Within r2SCAN, Ba2CaMgC4O12 [Pm] is found to have a mean bond length between the Mg site and its 7 nearest neighbours of 2.300 Å.

YIrP2 [I-4m2] (on the lattice of YNiP2) was studied in r2SCAN, where its density of states within about 0.2 eV of the Fermi energy equals 0.440 states/eV per atom and its Fermi-surface average of vF equals 4.846 10⁵ m/s.

NaCa2AsO [P4/mmm] was studied in PBEsol, where its orientationally averaged effective hole mass (harmonic average) equals 0.182 m_e, its G_Hill equals 48.81 GPa, its VRH-averaged elastic modulus E equals 116.1 GPa, its C11 equals 136.2 GPa and its C12 equals 38.60 GPa.

Hf3Si [Pm-3m] was studied in AM05, where its mean atomic volume equals 18.8 Å3/atom.

Within PBEsol, HgBiP [P3m1] (at the lattice parameters of HgSbP) is found to have a mean distance to the closest neighbouring atom of 2.741 Å and a mean bond length between the Bi site and its 3 nearest neighbours of 2.739 Å.

Within MS1, BaSb2O6 [P4/mmm] ((001) biaxial strain, ε = -1%) is found to have a density of states within about 0.2 eV of the Fermi energy of 0.225 states/eV per atom, an E_strained − E_unstrained of 3.145 meV per atom and an avg. in-plane stress (+ = tension) of -3.330 GPa.

Within r2SCAN+rVV10, Y2TaNbO8 [P2] (remark: doubtful: it includes the strain energy of another functional's geometry) is found to have an E_f of -3.62 eV atom⁻¹.

Within r2SCAN+D3(BJ), solid hydrogen peroxide (HO) [P41212] (+1.6% biaxial strain in the (110) plane) is found to have an E_strained − E_unstrained of 0.551 meV per atom and an avg. in-plane stress (+ = tension) of 0.709 GPa.

AgCuCdSiSe4 [I-4] was studied in HSE06, where its E_f equals -0.50 eV atom⁻¹.

Ba2Sr3LaCa6 [I4mm] was studied in r2SCAN, where its density of states within about 0.4 eV of the Fermi energy equals 1.437 states/eV per atom and its highest zone-center phonon frequency of the computed cell equals 141.5 1/cm.

W2AlGaS8 [Cm] (under +2.25% shear between [010] and [100]) was studied in r2SCAN (remark: without LO-TO splitting), where its highest phonon wavenumber at q = 0 (without LO–TO splitting) equals 459 1/cm.

PbLaAuSeTe2 [Cmcm] was studied in LAK, where its calculated lowest direct band-gap energy E_dir equals 1.152 eV.

Within r2SCAN, Al4Sb3As [P-43m] is found to have an orientation-averaged phonon thermal conductivity at 300 K of 45.04 W/m·K and an isotopically pure lattice thermal conductivity κ_pure at 300 K, averaged over x, y and z of 46.47 W/m·K.

Within PBEsol, HfSb2 [I4/mcm] is found to have a calculated Eg of 0.00 eV.

Within SOGGA, CaPtCu2 [R3m] is found to have an E_f of -0.25 eV atom⁻¹.

Na3H2F [P-3m1] was studied in PBEsol, where its mean atomic volume equals 13.3 Å3/atom.

Mg2LaTaO6 [R-3] was studied in r2SCAN, where its mean atomic volume equals 12.9 Å3/atom.

Eu2Mg4AgAu [Amm2] was studied in PET-OMat-S (machine-learned potential), where its bulk modulus K equals 38 GPa.

Ir3Si [P4/mmm] was studied in MACE-MPA-0 (machine-learned potential), where its bulk modulus K equals 333 GPa.

In2GaAlSb3As [P1] ((001) biaxial strain, ε = -2%) was studied in LDA, where its mean atomic volume equals 28.5 Å3/atom.

CaZrSb [P4/nmm] was studied in PBEsol, where its C33 equals 116.9 GPa, its C44 equals 35.18 GPa, its Drude ħω_p (rms average over x, y and z) equals 2.711 eV, its bare in-plane plasma frequency ωp,ab equals 3.279 eV, its c-axis Drude plasma frequency equals 0.740 eV and its direction-averaged resistivity scaling figure of merit (ρ0λ) equals 32.70 10⁻¹⁶ Ω m².

TlInBr2Cl [P1] was studied in PET-OMAD-S (machine-learned potential), where its mean atomic volume equals 33.7 Å3/atom.

KTlCu2Cl4 [I222] was studied in PBEsol, where its average high-frequency dielectric constant equals 3.895 and its zero-frequency electronic refractive index (directional average) equals 1.974.

HfW2MoSi4 [Pm] was studied in HSE06, where its density of states within about 0.2 eV of the Fermi energy equals 0.305 states/eV per atom.